Calculated properties

* amorphous InGaZnO4 of low density (5.53 g/cm³), O atom (bonded to 3 Ga; 3.06 Å from the defect) at an O vacancy (charge 0; the missing O was bonded to 1 In, 1 Ga and 2 Zn; nearest metals In at 1.9 Å, Zn at 2.0 Å, Zn at 2.2 Å, Ga at 2.3 Å and Zn at 3.6 Å): r²SCAN (remark: such values missed their lab check; a learned potential made the glass) ¹⁷O QCC (C_Q) 5.36 MHz, asymmetry parameter η of the electric field gradient tensor 0.08